Simulation summary

Q: What does DFT-PBEsol give for rhombohedral ordered MgS$_{0.2}$Se$_{0.8}$ (R3m, no. 160)?
A: The heat of formation is -1.25 eV atom⁻¹.

Q: What does DFT-PBEsol give for monoclinic SnPt$_3$Nb$_3$GeSi$_2$ (Pm, no. 6)?
A: The heat of formation is -0.45 eV atom⁻¹.

Task: estimate the revTPSS result for ZrCoP (P-62m) (remark: doubtful: it includes the strain energy of another functional's geometry).
Answer: heat of formation -1.13 eV atom⁻¹

Task: estimate the DFT-PBE result for DyFe2Al10 (Cmcm).
Answer: heat of formation -0.35 eV atom⁻¹

Task: estimate the DFT-PBEsol result for trigonal AlBP$_2$ (P-3m1, no. 164) (remark: doubtful: it includes the strain energy of another functional's geometry).
Answer: heat of formation 0.06 eV atom⁻¹

Q: What does MACE-MPA-0 (machine-learned potential) give for orthorhombic BeSrO$_2$ (Cmcm, no. 63)?
A: The heat of formation is -2.79 eV atom⁻¹.

Task: estimate the rVV10 result for SnReS4 (P2/m) (remark: doubtful: it includes the strain energy of another functional's geometry).
Answer: heat of formation -0.40 eV atom⁻¹

Task: estimate the DFT (LDA) result for rhombohedral Fe$_2$RuBiO$_6$ (R3, no. 146) (remark: doubtful: it includes the strain energy of another functional's geometry).
Answer: heat of formation -1.29 eV atom⁻¹

Q: What does SevenNet-l3i5 (machine-learned potential) give for trigonal BiCuS$_2$ (P3m1, no. 156)?
A: The heat of formation is -0.13 eV atom⁻¹.
Measurements on BiCuS2 (Pnma) find a formation enthalpy of -138.2 kJ/mol (298 K, EMF).

Task: estimate the DFT (LDA) result for LaFeS3 (Pm-3m).
Answer: heat of formation -1.26 eV atom⁻¹

Q: What does DFT-r2SCAN give for monoclinic NbTaZrSi$_6$ (P2, no. 3)?
A: The heat of formation is -0.49 eV atom⁻¹.

Q: What does PW91 give for Ru2RhNiAl4 (R-3m)?
A: The heat of formation is -0.81 eV atom⁻¹.

Task: estimate the DFT-PBE result for hexagonal ScInO$_3$ (P6$_3$/mmc, no. 194).
Answer: heat of formation -2.49 eV atom⁻¹

Task: estimate the DFT-PBEsol result for orthorhombic lanthanum indium oxide.
Answer: heat of formation -2.62 eV atom⁻¹

Q: What does DFT-r2SCAN give for MnPbO3 (R3c) (remark: not the ground state; doubtful: it includes the strain energy of another functional's geometry)?
A: The heat of formation is -1.70 eV atom⁻¹.

Task: estimate the DFT (LDA) result for monoclinic InY$_2$N$_3$ (C2/c, no. 15) (remark: doubtful: it includes the strain energy of another functional's geometry).
Answer: heat of formation -1.63 eV atom⁻¹

Task: estimate the DFT-PBEsol result for monoclinic hexaindium heptasulfide (In$_6$S$_7$) (P2$_1$/m, no. 11).
Answer: heat of formation -0.55 eV atom⁻¹

Task: estimate the DFT-PBEsol result for tetragonal Sn$_2$Cs$_2$Cl$_3$Br$_3$ (P4mm, no. 99).
Answer: heat of formation -1.40 eV atom⁻¹

Q: What does DFT-PBEsol give for orthorhombic GeSc$_2$Te$_4$ (Cccm, no. 66)?
A: The heat of formation is -0.81 eV atom⁻¹.

Q: What does DFT-PBEsol give for trigonal Pt$_2$ZrSe$_6$ (P-3m1, no. 164) (remark: doubtful: it includes the strain energy of another functional's geometry)?
A: The heat of formation is -0.72 eV atom⁻¹.

Task: estimate the MACE-MPA-0 (machine-learned potential) result for orthorhombic Zr$_2$AlKO$_6$ (Amm2, no. 38) (started as Cm).
Answer: heat of formation -2.92 eV atom⁻¹

Task: estimate the PBE+D3(BJ) result for orthorhombic PbHfCSn (Pmm2, no. 25).
Answer: heat of formation 0.37 eV atom⁻¹

Task: estimate the DFT-PBEsol result for trigonal HgCdSTe (P3m1, no. 156).
Answer: heat of formation -0.32 eV atom⁻¹

Q: What does vdW-DF2 give for orthorhombic Al$_4$N$_3$P (Amm2, no. 38)?
A: The heat of formation is -1.27 eV atom⁻¹.